Simulation summary

## C1 Nb1(110) surface (F-43m, no. 216), thickness t = 6.8 Å
revPBE results
remark: doubtful: it includes the strain energy of another functional's geometry
surface energy γ: 1.77 J m⁻²
expt.: C1 Nb1 (Fm-3m): mean surface energy = 2.35 J/m²

## Fe1 Pd1(11-20) surface (R-3m, no. 166), thickness t = 6.7 Å
MEAM (force field) results
surface energy γ: 2.03 J m⁻²

## Ag1 Al1(10-11) surface (R-3m, no. 166), thickness t = 7.7 Å
PET-OMat-S (machine-learned potential) results
surface energy γ: 0.84 J m⁻²

## O4 Ti1 Zr1(100) surface (C2/m, no. 12), thickness t = 12.1 Å
DFT (PBEsol) results
surface energy γ: 0.83 J m⁻²

## rutile SnO2 (P42/mnm), (100) surface, 9.7 Å film
SevenNet-l3i5 (machine-learned potential) results
surface energy γ: 1.09 J m⁻²

## Al1 Ga1 N1 P1(11-20) surface (R3m, no. 160), thickness t = 6.9 Å
r2SCAN meta-GGA results
surface energy γ: 0.49 J m⁻²

## Pt3 S1 Se4 Te1(010) surface (Cm, no. 8), thickness t = 7.6 Å
DFT (PBEsol) results
surface energy γ: 1.04 J m⁻²

## Ge2 S1 Te1(11-20) surface (R3m, no. 160), thickness t = 8.0 Å
DFT (PBEsol) results
surface energy γ: 0.27 J m⁻²

## N5 Ti4 Zr1(001) surface (Immm, no. 71), thickness t = 22.7 Å
DFT (PBEsol) results
surface energy γ: 2.94 J m⁻²

## Ge1 Se1 Sn1 Te1(110) surface (P4mm, no. 99), thickness t = 11.8 Å
DFT (PBEsol) results
surface energy γ: 0.22 J m⁻²

## NbMo2 (Fmmm), (010) surface, 9.0 Å film
r2SCAN meta-GGA results
remark: doubtful: it includes the strain energy of another functional's geometry
surface energy γ: 2.73 J m⁻²

## L10 CoPt(101) surface (P4/mmm, no. 123), thickness t = 10.9 Å
MACE-MPA-0 (machine-learned potential) results
surface energy γ: 1.84 J m⁻²